DFT results

chalcopyrite ZGP in I-42d, No. 122, species: H2O, start: crystal by r2SCAN => −ΔE_rxn for H2O uptake 0.69 eV per molecule, H2O uptake by weight in the first reaction step 90.1 %